r2SCAN meta-GGA predicts that ZnBiF₆ in P-31c, No. 163 has a formation energy of -2.31 eV atom⁻¹. HSE06 hybrid DFT predicts that monoclinic Na₂CO₃ (0 0 1) (a half-occupied layer of Na termination above O, from the bulk band edges) has a conduction band minimum below the vacuum level of -1.06 eV. r2SCAN with HSE06 band edges gives a bismuth substitutional on gallium in GaInZnO₄ in R3m, No. 160 (remark: further charges may be stable) a 0–0 transition energy for hole capture starting from charge state 0 of 1.52 eV, a lattice reorganization energy λ (h⁺ capture, initial q = 0) of 0.74 eV, an average phonon energy for hole capture in charge state 0 of 62 meV, a lower bound to the Huang-Rhys S factor for hole capture at a centre in charge state 0 of 11.9, a classical hole capture barrier (q = 0) of 0.21 eV and a free-to-bound emission peak (radiative hole capture, initial q = 0) of 0.78 eV. r2SCAN meta-GGA gives NaCaBe₂B₂O₆F (0 1 0) in Cc, No. 9 (Be₂O (out of Be₂B₂O₂) termination above F, O, O, B₂O (out of Be₂B₂O₂) and O, from the bulk band edges) an ionization potential of 7.08 eV. r2SCAN meta-GGA gives RuNiHf₂Sb₂ (1 0 1) in I-42d, No. 122 (Ni termination above HfSb and Ni and, on the other side, HfSb termination above Ru, HfSb and Ru) a mean surface excess energy per unit area of 1.94 J/m² and a mean tensile surface stress averaged over in-plane directions of 1.4 N/m. r2SCAN meta-GGA gives CdCu₂SiS₄ (1 0 3) in I-42m, No. 121 (S termination above Si, from the bulk band edges) an ionization potential of 5.43 eV. r2SCAN+rVV10 predicts that Sn₂Se₃ (1 0 0) in Pnma, No. 62 (Sn (out of SnSe) termination above Se (out of SnSe), Se, Sn (out of SnSe), Se (out of SnSe) and SnSe) has a direction-averaged surface stress (tensile positive) of 0.5 N/m. r2SCAN meta-GGA gives ordered MnNi₂Ga₀.₅Al₀.₅ (0 0 1) in P4/mmm, No. 123 (2 Ni termination above MnAl) a workfunction of 4.43 eV. r2SCAN meta-GGA gives CaF2-type Ga₂Pt (1 0 0) (Pt termination above 2 Ga) a workfunction of 4.60 eV. r2SCAN meta-GGA gives the neutral phosphorus vacancy in Zr₄C₂BiP in P-6m2, No. 187 (P-rich conditions) an unrelaxed formation energy E_f of 3.03 eV and a ΔM_net of 0.0 μB. r2SCAN with HSE06 band edges predicts that Nb on Mo's site in Y2Mo3O12 in P-421m (site 4e at 0.21 0.71 0.64) has an emission FWHM at 300 K for electron capture in charge state 0 of 0.65 eV. r2SCAN meta-GGA predicts that the neutral oxygen vacancy in Ca₃SiO in Imma, No. 74 (O-rich conditions) has a defect formation energy of 7.33 eV. r2SCAN+rVV10 gives a configurationally random alloy of Zn₀.₁₁₄Hg₀.₈₈₆Te in F-43m, No. 216 a formation energy of -0.20 eV atom⁻¹. r2SCAN with HSE06 band edges gives a fluorine substitutional on oxygen in NaCa₂Si₃O₉H in P-1, No. 2 (Wyckoff 2i, x = 0.37, y = 0.71, z = 0.35, growth conditions giving the defect its lowest formation energy) a defect formation energy E^f for a mid-gap Fermi level of 1.31 eV. HSE06 hybrid DFT gives In₂GeTe (1 0 1) in I-42d, No. 122 (a half-occupied layer of In termination above Te, from the bulk band edges) a conduction band minimum below the vacuum level of 4.37 eV. r2SCAN meta-GGA gives Sn₂AuPtBa (1 0 1) in P4/nmm, No. 129 (2 Ba termination above AuSn) a workfunction of 1.85 eV.